- monoclinic ordered In$_{0.25}$Al$_{0.75}$P (space group Cm, monoclinic): GGA-PBEsol mean electron effective mass 0.39 m_e
- trigonal Ge$_2$SiC (space group P3m1, trigonal): r²SCAN lattice constant a 3.558 Å, lattice constant c 6.021 Å
- BiInSb2Te6 (space group Cm), sheet, 2 layers: r2SCAN+rVV10 (remark: doubtful) electron affinity 4.6 eV
- cubic VPtSi (space group F$\bar{4}$3m, cubic), (110) slab, slab thickness = 4.1 Å: SevenNet-l3i5 (machine-learned potential) surface energy 1.5 J/m2
- monoclinic TaNbCN (space group Cm, monoclinic), (010) slab, slab thickness = 4.5 Å: GGA-PBE surface energy 2.8 J/m2
- rhombohedral ordered CdHf$_{0.5}$Zr$_{0.5}$O$_3$ (space group R3, rhombohedral), neutral missing O atom (4-fold site), supercell size: 30 atoms: GGA-PBE computed widest gap near the Fermi level 1.669 eV, computed gap between filled and empty levels 1.669 eV
- A15 Nb3Al (space group Pm-3n), Mg substituting for Al, 12.5% Mg: GGA-PBEsol density of states within about 0.4 eV of the Fermi level 1.260 states/eV per atom
- monoclinic ordered Sc$_{0.75}$In$_{0.25}$N (space group P2$_1$/m, monoclinic), (010) slab, slab thickness = 6.5 Å: GGA-PBE mean distance to the nearest neighbour 2.098 Å, distance between the film's outermost nuclei 4.879 Å, shortest distance between two atoms 2.054 Å
- trigonal CdHg$_3$Zn$_2$Te$_6$ (space group P3m1, trigonal), neutral missing Zn atom (site 2 of 2), vs. pure elements, 36 atoms/cell: MACE-MPA-0 (machine-learned potential) formation energy 1.6 eV
- Hf2TiS6 (space group P-1): rev-vdW-DF2 volume 21 Å³/atom
- SnPb3Te4 (space group Pm-3m), neutral Pb vacancy, 32-atom cell, from the pure elements: GGA-PBE (remark: doubtful: it includes the strain energy of another functional's geometry) formation energy 1.5 eV
- B1 lead telluride, neutral Li in an interstitial position, lead-rich, 32 atoms/cell: LDA (remark: doubtful: it includes the strain energy of another functional's geometry) formation energy -0.4 eV
- NiCu2 (space group Immm), (010) surface, 3.6 Å film: GGA-PBEsol computed band gap 0.0 eV
- rhombohedral GeBi$_2$Se$_4$ (space group R3m, rhombohedral), isolated sheet, 2 layers thick: rev-vdW-DF2 (remark: doubtful: the k-mesh, or the interpolation on it, may be too coarse) work function 4.7 eV
- rhombohedral ordered InP$_{0.5}$As$_{0.25}$Sb$_{0.25}$ (space group R3m, rhombohedral), neutral missing P atom (site 2 of 2), vs. pure elements, 32 atoms/cell: GGA-PBE formation energy 2.0 eV
- PdPtGeSi (space group Cm): GGA-PBEsol density of states within about 0.4 eV of the Fermi level 0.263 states/eV per atom
- Cs2PdC2 (space group P-3m1): HSE06@PBE computed smallest direct gap 2.743 eV
- monoclinic ordered Sn$_{1.5}$Ge$_{0.5}$SiN$_4$ (space group Pm, monoclinic), neutral Li in an interstitial position, vs. pure elements, 28 atoms/cell: GGA-PBE formation energy -1.0 eV
- w-BN (space group P63mc), (10-10) surface, 4.4 Å film: WC computed band gap 4.5 eV; vs observed: bulk BN (phase not stated): band gap = 6.4 eV (300 K, indirect)
- tetragonal Sr$_2$CaPbO (space group P4/mmm, tetragonal): GGA-PBEsol volume 25 Å³/atom
- tetragonal lead titanate (space group P4mm, tetragonal): GGA-PBEsol lattice constant a 3.874 Å, lattice constant c 4.194 Å; vs observed: a = 3.902, c = 4.147 Å (tetragonal)
- trigonal In$_3$AsSb$_2$ (space group P3m1, trigonal), Se-on-As substitution, 1 of 4 replaced: GGA-PBEsol density of states within about 0.4 eV of the Fermi level 0.119 states/eV per atom
- cubic lithium antimonide, (110) slab, slab thickness = 6.9 Å: GGA-PBEsol electron affinity 3.5 eV; vs observed: Li3Sb (hexagonal, P63/mmc): electron affinity = 2.9 eV (n-type)
- orthorhombic In$_5$N$_2$P$_3$ (space group Imm2, orthorhombic): GGA-PBEsol volume 21 Å³/atom